## an extra H atom in amorphous Ru70Ta30, mean over cells
r2SCAN on a learned potential's geometries results
remark: a learned potential made the glass; too high, as those sites weren't relaxed in DFT
median energy of its other sites above the most stable: 0.53 eV